compound; symmetry; system; functional; result
ThCr2Si2-type BaRh2As2(001) slab; -; terminated by a half layer of Ba, with As beneath; r²SCAN; outward relaxation of surface Ba atoms relative to the slab center -0.44 Å
beta-Mg2Si(331) slab; -; Mg-terminated, with Si beneath; r²SCAN; outward relaxation of surface Mg atoms relative to the slab center -0.13 Å
BaPd2Sb2(101) slab; I4/mmm; Sb-terminated, with Pd beneath; r2SCAN+rVV10; outward relaxation of surface Sb atoms relative to the slab center 0.06 Å
Hf2Te(100) slab; C2/m; Hf2Te-terminated, with Te beneath; r²SCAN; outward relaxation of surface Te atoms relative to the slab center 0.07 Å
K3AsS4; Pnma; (011) surface, ending in half a plane of S over S; r2SCAN+rVV10; outward relaxation of surface S atoms relative to the slab center 0.15 Å
PrIrIn5; P4/mmm; (100) surface, ending in half a plane of In over PrIrIn2; r²SCAN; outward relaxation of surface In atoms relative to the slab center -0.02 Å
BaYPd2As2(10-10) slab; P-3m1; PdAs-terminated, with BaY beneath; r²SCAN; "outward relaxation of surface Pd atoms relative to the slab center -0.24 Å; outward relaxation of surface As atoms relative to the slab center -0.09 Å"
Ba3Y4O9(10-11) slab; R32; O-terminated, with O and Ba beneath; r²SCAN; outward relaxation of surface O atoms relative to the slab center -0.39 Å
NiPt2O6; P-31m; (10-11) surface, ending in O over O and Pt; r²SCAN; outward relaxation of surface O atoms relative to the slab center -0.02 Å
L12 HfIr3(100) slab; -; terminated by a half layer of Ir, with HfIr beneath; r²SCAN; outward relaxation of surface Ir atoms relative to the slab center -0.24 Å
ScAg4; I4/m; (121) surface, ending in ScAg4 over ScAg4; r²SCAN; "outward relaxation of surface Ag atoms relative to the slab center 0.00 Å; outward relaxation of surface Sc atoms relative to the slab center -0.03 Å"
ScCoSi2(010) slab; Cmcm; Sc-terminated, with 2 Si beneath; r²SCAN; outward relaxation of surface Sc atoms relative to the slab center -0.05 Å
C5H6N3NaO7(011) slab; P2_1/m; terminated by a half layer of H, with O, a half layer of H and Na beneath; r2SCAN+rVV10; outward relaxation of surface H atoms relative to the slab center -0.06 Å
Rb2S5; P212121; (001) surface, ending in S over RbS; r2SCAN+rVV10; outward relaxation of surface S atoms relative to the slab center -0.02 Å
MgCdS2(114) slab; P-4m2; MgCdS2-terminated, with MgCdS2 beneath; r²SCAN; "outward relaxation of surface Cd atoms relative to the slab center -0.42 Å; outward relaxation of surface Mg atoms relative to the slab center -0.40 Å"
Ba2TmCu3O6(102) slab; P4/mmm; terminated by a half layer of Tm, with O beneath; r²SCAN; outward relaxation of surface Tm atoms relative to the slab center -0.28 Å